DFT results

Formula, Symmetry, Functional, Result
Rb4GaCl5, I4, hybrid DFT (HSE06), calculated smallest valence-to-conduction band separation at the same k-point 4.82 eV; calculated band gap with SOC 4.79 eV
Ti2PdAu, P4/mmm, DFT (r2SCAN), G-modulus 59.0 GPa; Young's modulus E 157 GPa; Poisson ratio (ν) 0.33; ρ 10.3 g cm⁻³; bulk modulus B 154 GPa; elastic anisotropy index Aᵁ 1.2
Sc3RhS6, R-3, r2SCAN+SOC, valence-band spin splitting Δv 0.00 meV; spin-splitting coefficient αVB 0.00 eV Å; CB spin splitting 0.00 meV; conduction-band spin-splitting coefficient α 0.00 eV Å
MgPd8Te2, P-1, DFT (r2SCAN), minimum palladium–tellurium bond distance d_min 2.59 Å; minimum magnesium–palladium bond distance d_min 2.64 Å
CsTm(SeO3)Cl2, P21/c, r2SCAN shifted to the HSE06 gap, long-wavelength index of refraction 1.67; ε∞ 2.80; optical constant n at 589 nm 1.69; birefringence in the long-wavelength limit 0.053; Δn(589 nm) 0.057; Abbe value 45
YInTeSe, R3m, r2SCAN+rVV10, density-of-states mass of conduction electrons 1.9 m_0; Nc at 300 K 6.6e+19 cm^-3; spacing of the two lowest CBs 0.59 eV; effective mass of a hole (m*h) 0.24 m_0; valence band DOS mass 0.25 m_0; Nv at 300 K 3.2e+18 cm^-3
CaMgPdGa2, Imm2, DFT (r2SCAN), mean Bader atomic volume of calcium 14.7 Å^3; mean Bader atomic volume of magnesium 6.8 Å^3; mean Bader atomic volume of palladium 29.4 Å^3; mean Bader atomic volume of gallium 25.0 Å^3
NH4CsCl2, I41/amd, DFT (r2SCAN), ΔEf -1.02 eV/atom
TlMnBr4, P-1, r2SCAN+U+rVV10, occupation n_6s per Tl atom 1.9; band center ε_6s − E_VBM of occupied Tl states -3.58 eV; occupation n_6p per Tl atom 0.8; occupation n_3d per Mn atom 5.2; band center ε_3d − E_VBM of occupied Mn states -3.94 eV; occupation n_4p per Br atom 5.4
Cs2SiP2, Ibam, r2SCAN+rVV10, effective mass of electrons 0.73 m_0
BiAlIrO6, P-31c, DFT (r2SCAN), elastic stiffness constant C11 280 GPa; elastic stiffness constant C12 115 GPa; elastic stiffness constant C13 91.2 GPa; elastic stiffness constant C33 159 GPa; elastic stiffness constant C44 80.2 GPa; elastic stiffness constant C15 23.3 GPa
TiFe2Pd8, C2/m, r2SCAN+SOC, magnetocrystalline anisotropy constant 0.18 MJ/m³; E_MAE 0.088 meV per magnetic atom; μ₀H_K 0.83 T; dimensionless magnetic hardness (κ) 0.88; upper limit of the energy product 57 kJ/m³; spin-only saturation magnetization μ₀M_s 0.54 T